Simulation summary

We ran binary-encounter-Bethe (BEB) theory on G0W0 levels//ωB97X-D3(BJ) on gaseous SeO3 (name: selenium trioxide) (remark: not checked against measurements) and found that its electron-impact total ionization cross section (TICS) at 15 eV is 0.309 Å², its electron-impact total ionization cross section (TICS) at 20 eV is 1.62 Å², its electron-impact total ionization cross section (TICS) at 30 eV is 3.93 Å², its electron-impact total ionization cross section (TICS) at 50 eV is 6.28 Å², its electron-impact total ionization cross section (TICS) at 70 eV is 7.11 Å² and its electron-impact total ionization cross section (TICS) at 100 eV is 7.33 Å². We ran binary-encounter-Bethe (BEB) theory on G0W0 levels//ωB97X-D3(BJ) on gaseous SnF4(OMe2) (name: (dimethyl ether)tetrafluorotin) (remark: not checked against measurements) and found that its electron-impact total ionization cross section (TICS) at 15 eV is 0.242 Å², its electron-impact total ionization cross section (TICS) at 20 eV is 2.72 Å², its electron-impact total ionization cross section (TICS) at 30 eV is 7.49 Å², its electron-impact total ionization cross section (TICS) at 50 eV is 12.4 Å², its electron-impact total ionization cross section (TICS) at 70 eV is 14.2 Å² and its electron-impact total ionization cross section (TICS) at 100 eV is 14.8 Å². When gaseous HfF3(OH) (name: trifluoro(hydroxo)hafnium) is calculated with binary-encounter-Bethe (BEB) theory on G0W0 levels//ωB97X-D3(BJ) (remark: not checked against measurements), the electron-impact total ionization cross section (TICS) at 15 eV is 0.183 Å², the electron-impact total ionization cross section (TICS) at 20 eV is 1.76 Å², the electron-impact total ionization cross section (TICS) at 30 eV is 4.51 Å², the electron-impact total ionization cross section (TICS) at 50 eV is 7.38 Å², the electron-impact total ionization cross section (TICS) at 70 eV is 8.61 Å² and the electron-impact total ionization cross section (TICS) at 100 eV is 9.15 Å². When gaseous SiHFCl2 (name: dichlorofluorosilane) is calculated with binary-encounter-Bethe (BEB) theory on G0W0 levels//ωB97X-D3(BJ) (remark: not checked against measurements), the electron-impact total ionization cross section (TICS) at 15 eV is 0.792 Å², the electron-impact total ionization cross section (TICS) at 20 eV is 3.05 Å², the electron-impact total ionization cross section (TICS) at 30 eV is 6.51 Å², the electron-impact total ionization cross section (TICS) at 50 eV is 9.49 Å², the electron-impact total ionization cross section (TICS) at 70 eV is 10.2 Å² and the electron-impact total ionization cross section (TICS) at 100 eV is 10.0 Å². When gaseous GeF4(OMe2) (name: (dimethyl ether)tetrafluorogermanium) is calculated with binary-encounter-Bethe (BEB) theory on G0W0 levels//ωB97X-D3(BJ) (remark: not checked against measurements), the electron-impact total ionization cross section (TICS) at 15 eV is 0.245 Å², the electron-impact total ionization cross section (TICS) at 20 eV is 2.48 Å², the electron-impact total ionization cross section (TICS) at 30 eV is 7.10 Å², the electron-impact total ionization cross section (TICS) at 50 eV is 11.9 Å², the electron-impact total ionization cross section (TICS) at 70 eV is 13.7 Å² and the electron-impact total ionization cross section (TICS) at 100 eV is 14.3 Å². We ran binary-encounter-Bethe (BEB) theory on G0W0 levels//ωB97X-D3(BJ) on gaseous SnF4(NHMe2) (name: (dimethylamine)tetrafluorotin) (remark: not checked against measurements) and found that its electron-impact total ionization cross section (TICS) at 15 eV is 0.305 Å², its electron-impact total ionization cross section (TICS) at 20 eV is 3.01 Å², its electron-impact total ionization cross section (TICS) at 30 eV is 8.00 Å², its electron-impact total ionization cross section (TICS) at 50 eV is 13.1 Å², its electron-impact total ionization cross section (TICS) at 70 eV is 14.9 Å² and its electron-impact total ionization cross section (TICS) at 100 eV is 15.4 Å². We ran binary-encounter-Bethe (BEB) theory on Hartree-Fock orbitals with an ωB97M-V threshold on gaseous IrF3Cl (name: chlorotrifluoroiridium) (remark: not checked against measurements) and found that its electron-impact total ionization cross section (TICS) at 15 eV is 0.236 Å². When gaseous B(CF3)Cl2 (name: dichloro(trifluoromethyl)borane) is calculated with binary-encounter-Bethe (BEB) theory on G0W0 levels//ωB97X-D3(BJ) (remark: not checked against measurements), the electron-impact total ionization cross section (TICS) at 15 eV is 0.586 Å², the electron-impact total ionization cross section (TICS) at 20 eV is 2.77 Å², the electron-impact total ionization cross section (TICS) at 30 eV is 6.80 Å², the electron-impact total ionization cross section (TICS) at 50 eV is 10.8 Å², the electron-impact total ionization cross section (TICS) at 70 eV is 12.1 Å² and the electron-impact total ionization cross section (TICS) at 100 eV is 12.4 Å².